Simulation summary

Task: estimate the DFT-HSE06 result for interstitial H in amorphous InGaZnO4 (cooled at 3 K/ps) (168-atom sample no. 2, Fermi level at the conduction band minimum, against ½H2) (remark: a learned potential made the glass; the activation energy is too high, to judge by measurements).
Answer: sum of the lowest formation energy and the long-range migration barrier, charge +1 0.48 eV